Calculated properties

SrCa2LaCo (space group P4/mmm) by r²SCAN → Sr 4d partial density of states at the Fermi level per eV per Sr atom 0.48, Ca 3d partial density of states at the Fermi level per eV per Ca atom 0.27, La 5d partial density of states at the Fermi level per eV per La atom 0.66, La 4f partial density of states at the Fermi level per eV per La atom 0.079, Co 3d partial density of states at the Fermi level per eV per Co atom 0.33
Y2Co2Cu (space group Immm) by r²SCAN → Y 4d partial density of states at the Fermi level per eV per Y atom 0.55, Co 3d partial density of states at the Fermi level per eV per Co atom 0.42, Cu 3d partial density of states at the Fermi level per eV per Cu atom 0.074